Calculated properties

| formula | symmetry | system | functional | remark | ΔE$_{sub}$ [eV] |
|---|---|---|---|---|---|
| Ir2P | Fm-3m | Sb substituting for P, 1 in 8 | rSCAN | doubtful: it includes the strain energy of another functional's geometry | 2.32 |